{"compound": "triclinic Ag6BiF12", "space_group": "P-1", "method": "r2SCAN meta-GGA", "rms displacement of Ag along the a axis at 298 K [Å]": 0.137, "r.m.s. amplitude of vibration of silver parallel to the b axis at 298 K [Å]": 0.139, "r.m.s. amplitude of thermal vibration of Ag along the c-axis at T = 298 K [Å]": 0.158, "rms displacement of Bi along the a axis at 298 K [Å]": 0.112, "r.m.s. amplitude of vibration of bismuth parallel to the b axis at 298 K [Å]": 0.114, "r.m.s. amplitude of thermal vibration of Bi along the c-axis at T = 298 K [Å]": 0.127}